First-principles data

When monoclinic ZrO2, space group P21/c, doped with ytterbium (12.5% of cation sites) and containing 3.12% compensating oxygen vacancies (stress-free, Zr28Yb4O62 SQS supercell, one configuration) is calculated with r2SCAN+rVV10 (remark: not checked against measurements), the relative energy (polar Pca2_1 phase = 0) is -17.9 meV per formula unit.
We ran DFT-LDA on antipolar orthorhombic Pbca HfO2 with a tellurium cation fraction of 12.5% (stress-free, Hf28Te4O64 SQS supercell, one configuration) (remark: not checked against measurements) and found that its relative energy (polar Pca2_1 phase = 0) is 0.4 meV per formula unit.
We ran GGA-PBEsol on antipolar orthorhombic Pbca Hf0.25Zr0.75O2 with 4.69% uncompensated O vacancies on the O sites (stress-free, Zr24Hf8O61 SQS supercell, one configuration) (remark: not checked against measurements) and found that its relative energy (polar Pca2_1 phase = 0) is -16.6 meV per formula unit.
We ran DFT-LDA on tetragonal (P42/nmc) HfO2 with Si on 6.25% of the cation sites, with the dopants filling adjacent cation planes in turn, normal to the polar phase's c axis (stress-free, Hf30Si2O64 cell) (remark: the same calculation in r2SCAN+rVV10 missed its lab check; the tetragonal cell is distorted, and is tetragonal only on average) and found that its relative energy (polar Pca2_1 phase = 0) is -15.1 meV per formula unit.
We ran r2SCAN+rVV10 on antipolar o-Hf0.5Zr0.5O2 (Pbca) with 12.5% Fe cation substitution compensated by 3.12% vacancies on the O sublattice (stress-free, Hf14Zr14Fe4O62 SQS supercell, one configuration) (remark: not checked against measurements) and found that its relative energy (polar Pca2_1 phase = 0) is -3.4 meV per formula unit.
We ran DFT-LDA on monoclinic (P21/c) HfO2 with N on 9.38% of the anion sites and compensating vacancies on 4.69% of the O sites (stress-free, Hf32O55N6 cell) (remark: not checked against measurements) and found that its relative energy (polar Pca2_1 phase = 0) is -43.7 meV per formula unit.
When monoclinic (P21/c) ZrO2 with Si on 6.25% of the cation sites, with the dopants filling adjacent cation planes in turn, normal to the polar phase's c axis (stress-free, Zr30Si2O64 cell) is calculated with GGA-PBEsol (remark: not checked against measurements; the monoclinic phase is strongly distorted), the relative energy (polar Pca2_1 phase = 0) is -54.6 meV per formula unit.
We ran r2SCAN+rVV10 on non-polar orthorhombic HfO2 (space group Pbcn) doped with 18.8 cat.% Sb and charge-balanced by oxygen vacancies on 4.69% of oxygen sites (stress-free, Hf26Sb6O61 SQS supercell, one configuration) (remark: not checked against measurements) and found that its relative energy (polar Pca2_1 phase = 0) is 39.0 meV per formula unit.
When antipolar o-Hf0.5Zr0.5O2 (Pbca) with 6.25% Lu cation substitution compensated by 1.56% vacancies on the O sublattice (stress-free, Hf15Zr15Lu2O63 SQS supercell, one configuration) is calculated with GGA-PBEsol (remark: not checked against measurements), the relative energy (polar Pca2_1 phase = 0) is -10.8 meV per formula unit.
When vacancy-compensated N-doped tetragonal Hf0.5Zr0.5O2 (P42/nmc), with N on 9.38% of anion sites and vacancies on 4.69% of O sites (stress-free, Hf16Zr16O55N6 SQS supercell, one configuration) is calculated with r²SCAN (remark: the same calculation in r2SCAN+rVV10 missed its lab check; a more distorted form of the stress-free polar phase is lower), the relative energy (polar Pca2_1 phase = 0) is -44.0 meV per formula unit.
We ran r²SCAN on monoclinic (P21/c) Hf0.5Zr0.5O2 with Mn on 9.38% of the cation sites and compensating vacancies on 4.69% of the O sites (stress-free, one quasi-random Zr15Hf14Mn3O61 cell) (remark: not checked against measurements) and found that its relative energy (polar Pca2_1 phase = 0) is -45.9 meV per formula unit.
When Hf0.5Zr0.5O2 in the monoclinic P21/c phase, V substituting on 12.5% of cation sites and N on 6.25% of anion sites (stress-free, Hf14Zr14V4O60N4 SQS supercell, one configuration) is calculated with HSE06 on r2SCAN+rVV10 geometries (remark: not checked against measurements), the relative energy (polar Pca2_1 phase = 0) is -47.4 meV per formula unit.
We ran r2SCAN+rVV10 on yttrium-doped tetragonal Hf0.5Zr0.5O2 (P42/nmc), 6.25% of cation sites, with O vacancies on 1.56% (compensating) plus 3.12% (uncompensated) of O sites (stress-free, Hf15Zr15Y2O61 SQS supercell, one configuration) (remark: this method missed its lab check) and found that its relative energy (polar Pca2_1 phase = 0) is 4.1 meV per formula unit.
When vacancy-compensated ZrO2:Y (space group P42/nmc, 12.5 at.% Y on a cation basis, 3.12% of O sites empty, dopants successively filling neighboring cation planes ⊥ b of the polar phase) (fully relaxed Zr28Y4O62 supercell) is calculated with r²SCAN (remark: the same calculation in r2SCAN+rVV10 missed its lab check; the polar phase is strongly distorted), the relative energy (polar Pca2_1 phase = 0) is -14.1 meV per formula unit.
When orthorhombic HfO2 (Pbcn, nonpolar) with cation substitution levels of 6.25% Gd and 3.12% Ce and a compensating O-site vacancy fraction of 1.56% (stress-free, Hf29Gd2CeO63 SQS supercell, one configuration) is calculated with GGA-PBEsol (remark: not checked against measurements), the relative energy (polar Pca2_1 phase = 0) is 86.2 meV per formula unit.
When Ge-doped m-ZrO2 (P21/c), 9.38 cat% Ge (stress-free, Zr29Ge3O64 SQS supercell, one configuration) is calculated with r2SCAN+rVV10 (remark: not checked against measurements; the polar phase is strongly distorted), the relative energy (polar Pca2_1 phase = 0) is -24.2 meV per formula unit.